Calculated properties

two-step thermal ALD recipe for Rh on Rh(211) (Rh(EtCp)(chd) → N2H4), doses: 10 Pa for 2 s then 100 Pa for 10 s, with 5 s purges, chd: 1,3-cyclohexadiene / a mean-field microkinetic model on rev-vdW-DF2 (worse than guessing on published processes) (remark: this model missed its lab check; every site acts as a step edge in the model; the precursor already loosens a ligand as it lands; the model has no sink for the precursor's carbon, so any that stays limits growth; self-limited growth) / net Rh growth per cycle (400 °C): 1.8 atoms/nm²